Calculated properties

Compound  Symmetry  Functional  Result
CaScMgPt2  I-4m2, no. 119  r2SCAN  Ca 3d partial density of states at the Fermi level per eV per Ca atom 0.24; Sc 3d partial density of states at the Fermi level per eV per Sc atom 0.70; Pt 5d partial density of states at the Fermi level per eV per Pt atom 0.11
Mg4Pd2PtAu  R-3m  r2SCAN  Pd 4d partial density of states at the Fermi level per eV per Pd atom 0.18; Pt 5d partial density of states at the Fermi level per eV per Pt atom 0.21; Au 5d partial density of states at the Fermi level per eV per Au atom 0.063
Y8SbP3Te4  R-3m, no. 166  r²SCAN+rVV10  Y 4d partial density of states at the Fermi level per eV per Y atom 0.58; Sb 5s partial density of states at the Fermi level per eV per Sb atom 0.003; Sb 5p partial density of states at the Fermi level per eV per Sb atom 0.083; P 3p partial density of states at the Fermi level per eV per P atom 0.051; Te 5s partial density of states at the Fermi level per eV per Te atom 0.003; Te 5p partial density of states at the Fermi level per eV per Te atom 0.080
V2Mn  I4/mmm, no. 139  r2SCAN  V 3d partial density of states at the Fermi level per eV per V atom 0.47; Mn 3d partial density of states at the Fermi level per eV per Mn atom 0.25